Computed values

We ran transition-state theory on PBEsol with r2SCAN+rVV10's prefactor on a single molybdenum adatom on Cu(100) whose surface layer is a quarter Ag (remark: not checked against measurements; the adatom is metastable, as it's lower once it enters or rearranges the surface; the added element's arrangement is assumed) and found that its rate per path of hopping in the easiest direction (25 °C) is 2200 s⁻¹, its rate per path of hopping in the easiest direction (100 °C) is 160000 s⁻¹, its rate per path of hopping in the easiest direction (250 °C) is 2e+07 s⁻¹ and its rate per path of hopping in the easiest direction (400 °C) is 2.9e+08 s⁻¹.